{"formula": "MgPdSn3", "sg": "No. 12", "xc": "DFT-r2SCAN", "real dielectric function ε1(633 nm)": -11, "imaginary permittivity ε″ at 633 nm": 32}
{"formula": "Pd3SnSb", "sg": "No. 8", "xc": "DFT-r2SCAN", "real dielectric function ε1(633 nm)": -5.2, "imaginary permittivity ε″ at 633 nm": 17}